Q: What does harmonic transition-state theory on rev-vdW-DF2 give for Ir(cyclo[CCH₂CH₂CHCHCH₂CH₂CH])(MeCp)* → Ir(MeCp)* + cyclo[CCH₂CH₂CHCHCH₂CH₂CH]* on Ir(211) (remark: this method missed its lab check on barriers; an adsorbate's ring lies on the surface, and has nearly left its metal)?
A: The log10 of the forward rate constant in s⁻¹ (200 °C) is 12.3, the log10 of the forward rate constant in s⁻¹ (300 °C) is 12.4 and the log10 of the forward rate constant in s⁻¹ (400 °C) is 12.4.

Q: What does r2SCAN molecular dynamics give for one impact of a neutral 25 eV Xe atom on uncovered Mo(110) substrate (incident along the normal, on a line that passes 0.87 Å from Mo at the top and 0.84 Å from Mo 2.1 Å below the top, slab at 0 K, depths below the host's highest atom, negative above it) (remark: one trajectory, not a mean)?
A: The kinetic energy of the projectile (at 60.9 fs) is 5.55 eV, the kinetic energy of the projectile (at 104.4 fs) is 0.26 eV, the kinetic energy of the projectile (at 187.6 fs) is 1.13 eV, the kinetic energy of the projectile (at 271.6 fs) is 1.63 eV, the kinetic energy of the projectile (at 349.6 fs) is 1.95 eV and the kinetic energy of the projectile (at 421.6 fs) is 1.92 eV.

Task: estimate the optB88-vdW//rev-vdW-DF2 result for the reaction Sc(N(CH3)2)3* + H* → Sc(N(CH3)2)2* + HN(CH3)2* on Sc/Si-terminated ScSi(010) (axes c < a < b) (remark: the same calculation in rev-vdW-DF2 missed its lab check; the saddle is only one stage's, and another may be higher; DFT didn't follow the whole path).
Answer: activation barrier from the separately adsorbed reactants 1.85 eV

Q: What does RPBE-D3//r2SCAN+rVV10 give for atomic N adsorbed on α-cristobalite SiO2(101) with 4.9 Cl per nm² (coverage 0.61 per nm², reacted: NCl (with Cl from the surface, on Si)) (remark: not checked against measurements; other products may be lower)?
A: The reactive adsorption energy from the gas (negative if exothermic) is -1.66 eV.

Task: estimate the ωB97M-V/C-PCM//B3LYP-D4 result for the aqueous-phase Si–N bond cleavage of Si(OSiH₃)₃–NHSiH₃ (silicon oxynitride cluster) by HF alongside HCl (3 further explicit waters, etchant at 1 mol/L, its parts already together, associative path) (remark: this method missed its lab check; the change with temperature is unreliable; ωB97M-V's Si-N barriers are far below those from measured etch rates).
Answer: log10 of the Eyring rate per bond in s⁻¹ (80 °C, 1 mol/L of preassociated etchant) 6.4

Task: estimate the RPBE//r2SCAN+rVV10 result for the ligand transfer F* + Al(CH3)3 → CH3* + AlF(CH3)2, which hands CH3 to a top In atom (originally bonded to 3 O and 3 F; already with 2 CH3 in place of as many F; already 2.7 Å from its original site) on fluorinated In₂O₃(111) surface of the bixbyite phase at a F coverage of 3.4 nm⁻² (1.78 nm² cell) (remark: r2SCAN+rVV10 missed its lab check on barriers; a higher saddle may lie on the way; other bonds change too).
Answer: reverse barrier (from the adsorbed products) 1.88 eV

Task: estimate the r2SCAN meta-GGA result for Sn-substituted GaN (P63mc, N-site dopant fraction 6.25%, dopant concentration 2.7×10²¹ cm⁻³) (periodic array of neutral dopants, at the undoped r2SCAN lattice, no spin-orbit coupling) (remark: not checked against measurements).
Answer: calculated band gap of the undoped host 2.327 eV

Task: estimate the PBE0-D3(BJ) on r2SCAN+rVV10 geometries result for one N2 molecule in amorphous GeS2 (at one cell's lowest site, centred 3.79 Å from the nearest atom of the undisturbed glass, closest contact N to S 3.41 Å) (remark: not checked against measurements; a learned potential made the glass).
Answer: solution energy (from the free gas, negative if bound) -0.27 eV

Task: estimate the r2SCAN-D4//ωB97X-D3(BJ) result for the vapor-phase conversion of InF₃ and SiCl(CH₃)₃ into InClF₂ and SiF(CH₃)₃ by exchange of ligands (remark: not checked against measurements).
Answer: activation enthalpy at 298 K (from separated reactants, singlet path) -43.8 kJ/mol

Task: estimate the G0W0@ωB97X-D3(BJ)//ωB97X-D3(BJ) result for gaseous PCl2Br (name: bromodichlorophosphine).
Answer: binding energy of occupied level 7 (counted from the highest, with levels of like energy grouped) 15.3 eV and binding energy of occupied level 8 (counted from the highest, with levels of like energy grouped) 19.5 eV

Q: What does RPBE//r2SCAN+rVV10 give for the etch step (*Si)(*SiH)2SiF + HF(g) + HF(g) → (*SiH)2SiF2 + *SiH + HF(g) (HF breaking the Si-Si back bond, with a second HF as the proton's relay) on Si(110), with one H on each top Si atom (1.25 nm² cell) (remark: r2SCAN+rVV10 missed its lab check on barriers; the relay never takes the proton)?
A: The reverse barrier (from the adsorbed products) is 2.41 eV.

Task: estimate the r2SCAN+rVV10 with HSE06 band edges result for a cobalt interstitial in InAs (remark: a lower state may be missing; spin-orbit coupling matters here, and is left out; less sure for a partly filled d or f shell; a charge may not be stable; this method missed its lab check).
Answer: transition level above valence band (+2/+1) 0.06 eV and transition level below conduction band (+2/+1) 0.36 eV